Calculations on Ca on Al's site next to Zn on Al's site in wurtzite AlN (P63mc) (charge 0, spin 1, about C1 symmetry, nucleus: Ca with 5 N at 2.17 to 2.82 Å, part of the defect, 2.23 Å from the atom with the most spin) with HSE06 (remark: the isotropic part lacks core polarization) yield a ⁴³Ca Fermi contact coupling of -18.1 MHz and an anisotropic ⁴³Ca hyperfine constant b (A∥ = a + 2b) of -3.45 MHz.
Calculations on Ca on Ga's site next to Sn on Ga's site in β-Ga2O3 (C2/m) (charge +1, spin 1/2, on the Ga site with 6 O at a mean 2.00 Å and the Ga site with 6 O at a mean 2.00 Å, about C1 symmetry, nucleus: Ca with 6 O at 2.12 to 2.32 Å, part of the defect, 2.3 Å from the atom with the most spin) with HSE06 (remark: the isotropic part lacks core polarization) yield a ⁴³Ca Fermi contact coupling of 2.09 MHz and an anisotropic ⁴³Ca hyperfine constant b (A∥ = a + 2b) of -0.52 MHz.